Simulation summary

crystal; symmetry; case; functional; remark; result
CaMg3Cu3 (0001) surface; P63/m; 10.6 Å thick film; SevenNet-0 (machine-learned potential); -; surface energy 0.60 J/m²
Cs4KH5; -; (11-20) film, about 9 Å thick (on the ordered crystal's own axes); r2SCAN; -; electron affinity 0.44 eV
Mg6ZnAl; P-6m2; neutral Zn vacancy, 48-atom cell; LDA; -; density of states within about 0.4 eV of the Fermi level 0.372 states/eV per atom
LaCrP2O8; P-3; neutral Cr-on-P antisite, 36-atom cell; optB88-vdW; -; theoretical gap between filled and empty levels 0.000 eV
Hf3WC4; C2/m; -; PBEsol; -; formation energy -0.77 eV per atom
Pb2Cd2S3Te (010) surface; Cm; 10.2 Å thick film; GAM; doubtful: it includes the strain energy of another functional's geometry; surface energy 0.15 J/m²
Ca2Ir3ZnGa4; P-4m2; Hg(Ga) center (site 2 of 3), 1/16 substitution; vdW-DF; -; density of states within about 0.4 eV of the Fermi level 0.455 states/eV per atom
YNiIn2 (001) surface; Cmcm; 7.3 Å thick film; HSE06; doubtful: it includes the strain energy of another functional's geometry; surface energy 1.41 J/m²
TaMo4S10; Cm; -; TASK; -; density of states within about 0.4 eV of the Fermi level 0.199 states/eV per atom
Mg6PtGa2; P-62m; -; r2SCAN; -; "lattice constant a 7.703 Å; lattice constant c 3.359 Å"
AuInBi; P63mc; -; LDA; -; density of states within about 0.2 eV of the Fermi level 0.479 states/eV per atom
Y4BiTe3; I4/mmm; -; r2SCAN; -; formation energy -1.46 eV per atom
NaFeO6I (11-20) surface; P312; 10.0 Å thick film; PBEsol; -; largest spin moment on one atom 2.793 μB
Ta4InSe4S4; F-43m; -; HSE06; doubtful: it includes the strain energy of another functional's geometry; formation energy -0.99 eV per atom
Ir6Pt4NiPd; P-1; -; r2SCAN; -; mean distance from Pd to its 12 nearest neighbours 2.736 Å
BaCaZnBi2; Cmc21; -; HSE06; -; "theoretical widest gap near the Fermi level 0.408 eV; theoretical gap between filled and empty levels 0.408 eV"